DFT results

At the GGA-PBEsol level, MnRh6Cd3In2 (space group Cmmm) shows a magnetic moment of 0.35 μB per atom.
According to TPSS, β-Y2Si2O7 has a calculated widest gap near the Fermi level of 5.211 eV and a calculated gap between filled and empty levels of 5.211 eV.